First-principles data

When interstitial H in amorphous In2O3 (in cells of 150 atoms) is calculated with HSE06 (relaxed in HSE06) + transition-state theory with r2SCAN prefactors (remark: a learned potential made the glass; the activation energy is too high, to judge by measurements on In-Ga-Zn oxides), the standard deviation among samples of the activation energy of the defect diffusivity D, charge +1, 100 to 400 °C is 0.14 eV.